With LC-ωPBE-D3(BJ)/SMD//B3LYP-D4 with no outer waters, we obtain for the aqueous conversion of [Al(C4H2O4)(H2O)4]⁺ (octahedral, singlet, ligand bound by 2 carboxyl O) to [Al(C4H2O4)(H2O)5]⁺ (octahedral, singlet, ligand bound by 1 carboxyl O) (balanced by liquid water; ligand, in any protonation state: maleate) (remark: not checked against measurements) a standard Gibbs energy change at 25 °C of 13.9 kJ/mol.

With LC-ωPBE-D3(BJ)/SMD//B3LYP-D4 with no outer waters, we obtain for the aqueous conversion of [TeCl2(OH)2(H2O)] (distorted square pyramidal, singlet) to [TeCl2(OH)2(H2O)2] (octahedral, singlet) (balanced by liquid water) (remark: not checked against measurements) a standard Gibbs energy change at 25 °C of 27.6 kJ/mol.

With ωB97M-V/SMD//B3LYP-D4 with no outer waters, we obtain for the aqueous conversion of [Cu(CH5N)(H2O)3]⁺ (roughly seesaw, singlet, ligand bound by 1 amine N) to [Cu(CH5N)(H2O)]⁺ (linear, singlet, ligand bound by 1 amine N) (balanced by liquid water; ligand, in any protonation state: methylamine) (remark: not checked against measurements) a standard Gibbs energy change at 25 °C of -12.6 kJ/mol.

Calculations on the aqueous conversion of [Zn(C2H3N3)2(H2O)4]²⁺ (octahedral, singlet, ligand bound by 2 ring N, protonated at ring N ×2) to [Zn(C2H3N3)2(H2O)2]²⁺ (tetrahedral, singlet, ligand bound by 2 ring N, protonated at ring N ×2) (balanced by liquid water; ligand, in any protonation state: 1,2,4-triazole) with PBE0-D3(BJ)/SMD//B3LYP-D4 with no outer waters (remark: not checked against measurements) yield a standard Gibbs energy change at 25 °C of -8.4 kJ/mol.

Calculations on the aqueous conversion of [Ni(CH3S)(H2O)5]⁺ (octahedral, triplet, ligand bound by 1 thiol S) to [Ni(CH3S)(H2O)4]⁺ (trigonal bipyramidal, triplet, ligand bound by 1 thiol S) (balanced by liquid water; ligand, in any protonation state: methanethiolate) with r²SCAN-D4/SMD//B3LYP-D4 with no outer waters (remark: not checked against measurements) yield a standard Gibbs energy change at 25 °C of 8.7 kJ/mol.

With ωB97M-V/SMD//B3LYP-D4 with 12 explicit outer waters and a learned potential's vibrations, we obtain for the aqueous conversion of [Sn(C2H3N3)(H2O)3]²⁺ (seesaw, singlet, ligand bound by 1 ring N, protonated at ring N) to [Sn(C2H3N3)(H2O)4]²⁺ (square pyramidal, singlet, ligand bound by 1 ring N, protonated at ring N) (balanced by liquid water; ligand, in any protonation state: 1,2,4-triazole) (remark: not checked against measurements; unsure by about 10 kJ/mol) a standard Gibbs energy change at 25 °C of 17.0 kJ/mol.

Calculations on the aqueous conversion of [SiO(H2SiO4)(H3SiO4)(OH)]²⁻ (tetrahedral, singlet, ligand bound by 2 O, protonated at O ×5) to [Si(H2SiO4)(H3SiO4)(OH)3]²⁻ (trigonal bipyramidal, singlet, ligand bound by 2 O, protonated at O ×5) (balanced by liquid water; ligand, in any protonation state: silicate) with PBE0-D3(BJ)/SMD//B3LYP-D4 with no outer waters (remark: not checked against measurements) yield a standard Gibbs energy change at 25 °C of 32.8 kJ/mol.

With r²SCAN-D4/SMD//B3LYP-D4 with no outer waters, we obtain for the aqueous conversion of [Hf(C6H4O2)(OH)2(H2O)2] (distorted octahedral, singlet, ligand bound by 2 phenolic O) to [Hf(C6H5O2)(OH)3(H2O)2] (octahedral, singlet, ligand bound by 1 phenolic O, protonated at phenolic O) (balanced by liquid water; ligand, in any protonation state: catecholate) (remark: not checked against measurements) a standard Gibbs energy change at 25 °C of 12.4 kJ/mol.

Calculations on the aqueous conversion of [GeCl(OH)3] (tetrahedral, singlet) to [GeCl(OH)3(H2O)] (trigonal bipyramidal, singlet) (any H2O consumed or released counted as liquid water) with r²SCAN-D4/SMD//B3LYP-D4 with no outer waters (remark: not checked against measurements) yield a standard Gibbs energy change at 25 °C of 10.5 kJ/mol.

Calculations on the aqueous conversion of [Fe(HP2O7)(OH)(H2O)3]⁻ (octahedral, sextet, ligand bound by 2 phosphoryl O, protonated at phosphoryl O) to [Fe(H2P2O7)(OH)2(H2O)2]⁻ (octahedral, sextet, ligand bound by 2 phosphoryl O, protonated at phosphoryl O ×2) (balanced by liquid water; ligand, in any protonation state: pyrophosphate) with ωB97M-V/SMD//B3LYP-D4 with 12 explicit outer waters and a learned potential's vibrations (remark: not checked against measurements; unsure by about 10 kJ/mol) yield a standard Gibbs energy change at 25 °C of 4.0 kJ/mol.

Calculations on the aqueous conversion of [Ge(C2H4NO2)(OH)3] (trigonal bipyramidal, singlet, ligand bound by 1 O on N and 1 carbonyl O, protonated at amide N) to [Ge(C2H4NO2)(OH)3(H2O)] (octahedral, singlet, ligand bound by 1 O on N and 1 carbonyl O, protonated at amide N) (balanced by liquid water; ligand, in any protonation state: acetohydroxamate) with r²SCAN-D4/SMD//B3LYP-D4 with no outer waters (remark: not checked against measurements) yield a standard Gibbs energy change at 25 °C of 21.2 kJ/mol.

Calculations on the aqueous conversion of [Cd(C2H7NO)(H2O)4]²⁺ (octahedral, singlet, ligand bound by 1 alcohol OH and 1 amine N, protonated at coordinated alcohol O) to [Cd(C2H7NO)(H2O)5]²⁺ (octahedral, singlet, ligand bound by 1 amine N, protonated at alcohol O) (balanced by liquid water; ligand, in any protonation state: ethanolamine) with LC-ωPBE-D3(BJ)/SMD//B3LYP-D4 with no outer waters (remark: not checked against measurements) yield a standard Gibbs energy change at 25 °C of 21.5 kJ/mol.